According to PBEsol, Hg substituting for Ag in AgCNS [Pnnm] (1 in 8) (remark: doubtful: the moment doesn't fit the electron count, so bands are partly filled on this k-mesh) has a net spin moment of the cell of 0.778 μB and a largest spin moment on one atom of 0.168 μB.

At the PBEsol level, a (110)-oriented film of Au3Hf2 (with a thickness of about 7 Å) shows a density of states within about 0.2 eV of the Fermi level of 0.882 states/eV per atom.

At the PET-OMat-S (machine-learned potential) level, ordered Ga0.2Al0.8P0.4As0.6 [Imm2, No. 44] shows a shear modulus (Hill average) of 42.00 GPa, a Young's modulus (Hill average) of 105.3 GPa, a Poisson's ratio (Hill average) of 0.253, a Vickers hardness (empirical estimate) of 6.343 GPa, a longitudinal speed of sound in a polycrystal of 6.083 km/s and a transverse speed of sound in a polycrystal of 3.497 km/s.

According to PBEsol, Ge2Nb2SiTi3Zr [Amm2, No. 38] has a formation energy of -0.7 eV/atom.

At the AFQMC level, AsSeBr [P21/m] shows a cohesive energy of 2.605 eV/atom.

According to PET-OMat-S+D3(BJ) (machine-learned potential), GdSI [Pmmn] has a formation energy of -2.0 eV/atom.

According to HSEsol, the (010) face of F8Ni2SrZn [Cmmm, No. 65] (10.5-Å-thick slab) has a computed band gap of 5.1 eV.

According to DD-r2SCANH, the As_{Ni} defect in 2H-barium nickel trioxide (substituted fraction x = 1/6) (remark: doubtful: the run may have ended in a false, metastable or unconverged electronic or spin state) has a computed widest gap near the Fermi level of 2.095 eV and a computed gap between filled and empty levels of 0.000 eV.

At the PBEsol level, Cd substituting for In in ScAg2In4 [P4/mmm] (1 in 16) shows a density of states within about 0.4 eV of the Fermi level of 0.369 states/eV per atom.

According to LDA, the neutral Cs_{i} defect in Cs2Te3 [Immm, No. 71] (calculated in a cell of 35 atoms) has a computed widest gap near the Fermi level of 0.427 eV and a computed gap between filled and empty levels of 0.000 eV.

According to BLYP, the (010) face of CLa4Se3 [P2/c, No. 13] (8.4-Å-thick slab) (remark: doubtful: it includes the strain energy of another functional's geometry) has a surface energy of 0.5 J/m2.

At the r²SCAN level, a neutral O interstitial in RbHgTlCl6 [P312] (27-atom cell, from the pure elements) shows a formation energy of 0.8 eV.

At the HSEsol level, the (110) face of Al8Rh [I4/mmm, No. 139] (11.9-Å-thick slab) shows a computed band gap of 0.0 eV.

At the DD-RSH-CAM level, potassium dioxodithiomolybdate [C2/c, No. 15] shows a computed widest gap near the Fermi level of 4.452 eV and a computed gap between filled and empty levels of 4.452 eV.

At the EAM (force field) level, Pt10CuAg [Cm] shows a transverse speed of sound in a polycrystal of 1.795 km/s and an elastic Debye temperature of 245.4 K.

At the r2SCAN-L level, Sb substituting for Te (next to 1 Nb and 2 W) in NbW2MoTe8 [Pmm2] (1 in 16) shows a density of states within about 0.4 eV of the Fermi level of 0.379 states/eV per atom.

At the LDA level, ordered Zn0.625Cd0.375S0.25Se0.5Te0.25 [Cm, No. 8] (remark: doubtful: the gap is so narrow that the bands may be inverted) shows a hole mass (harmonic mean over directions) of 0.128 m_e.

At the LDA level, the (10-10) face of Al6Ge2Rh [P-62m, No. 189] (17.5-Å-thick slab) shows a work function of 4.1 eV.

At the PBEsol level, the neutral Pd_{S} defect in BiPdS [P213, No. 198] (relative to the pure elements, supercell of 24 atoms) shows a formation energy of 1.4 eV.

According to HSE06, the Al_{In} defect (12-fold site) in CoHfIn5 [P4/mmm, No. 123] (substituted fraction x = 1/20) has a density of states within about 0.4 eV of the Fermi level of 0.356 states/eV per atom.

At the HSE06 level, the (11-20) face of delafossite copper(I) aluminate [R-3m, No. 166] (8.5-Å-thick slab) shows a surface energy of 1.3 J/m2.

At the r²SCAN level, the (10-11) surface of W6Ni7 [R-3m] (4.0 Å film) shows a mean distance to the nearest neighbour of 2.416 Å, a distance between the film's outermost nuclei of 3.145 Å and a shortest distance between two atoms of 2.333 Å.

According to r2SCAN+SOC, the neutral V_{Pd} defect (next to 8 Pt and 4 Ru) in Pd3Pt4Ru [I4/mmm, No. 139] (calculated in a cell of 32 atoms) has a density of states within about 0.4 eV of the Fermi level of 1.263 states/eV per atom.

According to PBEsol, Cd2MgSeTe2 [C2, No. 5] has a lattice constant a of 7.518 Å, a lattice constant b of 4.458 Å and a lattice constant c of 10.12 Å.

At the r2SCAN+D3(BJ) level, Ag2Cu [P4/mmm, No. 123] shows a density of states within about 0.4 eV of the Fermi level of 0.259 states/eV per atom.

At the r²SCAN level, the Ga_{Pt} defect in CoNi9Pt2 [P4/mmm, No. 123] (substituted fraction x = 1/8) shows a lattice constant a of 3.595 Å, a lattice constant c of 10.60 Å, a mean distance from the doped site to its 12 nearest neighbours of 2.533 Å and a change in volume per atom of -0.460 %.

According to LDA, the (110) face of Al4CuNi5 [P4/mmm, No. 123] (8.1-Å-thick slab) has a computed band gap of 0.0 eV.

At the r2SCAN+D3(BJ)-ATM level, In substituting for Zn (site 2 of 2) in BeHgZn2Te4 [I-4] (1 in 10) (remark: doubtful) shows a substitution energy of 1.2 eV.

At the optPBE-vdW level, the Ta_{Co} defect in fct CoPt (substituted fraction x = 1/16) (remark: doubtful: it includes the strain energy of another functional's geometry) shows a substitution energy of -1.8 eV.

According to HSE06, the neutral O_{i} defect in OScTi [P4/nmm, No. 129] (calculated in a cell of 24 atoms) has a density of states within about 0.4 eV of the Fermi level of 0.429 states/eV per atom.

According to HSE06+D3(BJ), a nanosheet of MoTe4V [Cm, No. 8] (layer number N = 1) (remark: doubtful) has a density of states within about 0.2 eV of the Fermi level of 0.254 states/eV per atom.

At the SevenNet-l3i5 (machine-learned potential) level, the neutral Cr_{Ir} defect in Al2CrIr [Fm-3m, No. 225] (relative to the pure elements, supercell of 32 atoms) shows a formation energy of 2.5 eV.